{"formula": "calcium gallium arsenide Ca3GaAs3", "sg": "Pnma", "xc": "DFT (r2SCAN)", "hydrogenic donor binding energy [meV]": 20.8, "aB* of a hydrogen-like donor [angstrom]": 17.6, "total (electronic + ionic) dielectric constant ε0 for screening of a point charge": 18.2}
{"formula": "yttrium scandium nitride YSc2N3", "sg": "P-3m1", "xc": "DFT (r2SCAN)", "hydrogenic donor binding energy [meV]": 1.3, "total (electronic + ionic) dielectric constant ε0 for screening of a point charge": 59.2}
{"formula": "Ca2InPN4", "sg": "Pmn2_1", "xc": "DFT (LDA)", "hydrogenic donor binding energy [meV]": 38.7, "aB* of a hydrogen-like donor [angstrom]": 16.4, "total (electronic + ionic) dielectric constant ε0 for screening of a point charge": 11.2}
{"formula": "magnesium mercury sulfide Mg2HgS3", "sg": "Fdd2", "xc": "DFT (r2SCAN)", "hydrogenic donor binding energy [meV]": 49.0, "aB* of a hydrogen-like donor [angstrom]": 15.9, "total (electronic + ionic) dielectric constant ε0 for screening of a point charge": 9.3}
{"formula": "AlSiTe", "sg": "R-3m", "xc": "r2SCAN+rVV10", "hydrogenic donor binding energy [meV]": 129.3, "aB* of a hydrogen-like donor [angstrom]": 6.0, "total (electronic + ionic) dielectric constant ε0 for screening of a point charge": 9.2}
{"formula": "lithium indium selenide Li5InSe4", "sg": "Pmmn", "xc": "r2SCAN+rVV10", "hydrogenic donor binding energy [meV]": 74.0, "aB* of a hydrogen-like donor [angstrom]": 11.7, "total (electronic + ionic) dielectric constant ε0 for screening of a point charge": 8.5}
{"formula": "tetragonal thallium indium selenide", "xc": "r2SCAN+rVV10", "hydrogenic donor binding energy [meV]": 11.0, "aB* of a hydrogen-like donor [angstrom]": 25.0, "total (electronic + ionic) dielectric constant ε0 for screening of a point charge": 26.7}
{"formula": "magnesium zinc sulfide Mg2ZnS3", "sg": "Cc", "xc": "DFT (r2SCAN)", "hydrogenic donor binding energy [meV]": 82.1, "aB* of a hydrogen-like donor [angstrom]": 12.6, "total (electronic + ionic) dielectric constant ε0 for screening of a point charge": 7.0}